Within DD-PBE0, C$_6$H$_8$N$_{10}$O$_{10}$ in P$\bar{1}$, triclinic (+1% biaxial strain in the (001) plane) is found to have a calculated smallest valence-to-conduction band gap at the same k-point of 5.143 eV.